Calculated properties

- InGa3N2Sb2 in Cm: r2SCAN unit cell dimension a 12.29 angstrom, unit cell dimension b 3.836 angstrom, c 6.812 angstrom, crystal density 6.244 g/cc, average distance from each atom to its closest neighbor 2.166 angstrom, conventional-cell β 99.44 °
- Y2SnN in P63/mmc: r2SCAN unit cell dimension a 3.547 angstrom, c 15.27 angstrom, crystal density 6.199 g/cc, average distance from each atom to its closest neighbor 2.633 angstrom, shortest interatomic distance 2.433 angstrom
- BaSn2Te3 in Pmc21: HSE06 unit cell dimension a 4.436 angstrom, unit cell dimension b 11.91 angstrom, c 8.160 angstrom, crystal density 5.837 g/cc, average distance from each atom to its closest neighbor 3.099 angstrom, shortest interatomic distance 2.904 angstrom
- TiCo4Au in F-43m: r2SCAN (remark: doubtful) unit cell dimension a 6.727 angstrom, crystal density 10.48 g/cc, average distance from each atom to its closest neighbor 2.505 angstrom, average nearest-neighbor distance around Ti (CN = 16) 2.819 angstrom
- Ta3WS7Se in Cm: r²SCAN+D3(BJ) unit cell dimension a 5.715 angstrom, unit cell dimension b 3.300 angstrom, c 24.63 angstrom
- vanadium tin oxide VSnO2 in R-3m, In atom occupying a Sn lattice site, 1 of 7 replaced: r2SCAN unit cell dimension a 3.068 angstrom, c 19.84 angstrom, average distance from the impurity site to the 2 nearest atoms 2.337 angstrom, relative change in volume per atom -0.258 %
- lead monosulfide in P2_1/m: PBEsol unit cell dimension a 5.861 angstrom, unit cell dimension b 4.001 angstrom, c 9.790 angstrom, crystal density 6.944 g/cc, average distance from each atom to its closest neighbor 2.728 angstrom, conventional-cell β 94.47 ° [experiment: PbS (Fm-3m): density 7.61 g/cm³ (298 K)]
- palladium platinum germanide PdPtGe in P6_3mc: r2SCAN unit cell dimension a 4.092 angstrom, c 6.611 angstrom